First-principles data

At the PET-OMat-S (machine-learned potential) level, a neutral vacant Si site (VSi) (site 3 of 6) in Si6CGe5 (space group P3m1, No. 156) (36-atom cell, from the pure elements) shows a defect formation energy of 2.13 eV. According to RPBE, a neutral vacant N site (Va_N) (next to 3 Mo and 3 V) in VMo3N4 (space group P-3m1, No. 164) (32-atom cell, from the pure elements) (remark: doubtful: it includes the strain energy of another functional's geometry) has a defect formation energy of 1.61 eV.